DFT results

Formula	Space group	Case	Functional	Remark	Mean Fermi velocity [10⁵ m/s]
PdPtSb2	P-3m1	-	DFT-PBEsol	doubtful	7.288
HfZrMo2	Fm-3m	on the lattice of HfTaMo2	DFT (LDA)	-	4.846
La2Cu	P-3m1	-	hybrid DFT (HSE06)	doubtful	4.114
Ba2AuCu	P4/mmm	-	MS1	doubtful	4.218
CdZn2Ga	P4/mmm	-	r2SCAN+SOC	doubtful	13.59
YO	P6_3/mmc	-	LAK	doubtful	3.461
AgAuIn2	Amm2	using the AgZnIn2 cell parameters	WC	doubtful	11.20
RhPtZnCd	Pmmm	using the RhPtZnIn cell parameters	r2SCAN+D3(BJ)-ATM	doubtful	5.871
CuRh2Pt	I4/mmm	-	r2SCAN+SOC	-	2.630
AlSbAs2	Cm	-	PBEsol+SOC	doubtful	10.32
Ti3Au	I4/mmm	using the Ti3Cu cell parameters	TPSS	doubtful	1.939
Pt3Al	P-6m2	-	hybrid DFT (HSE06)	doubtful	8.915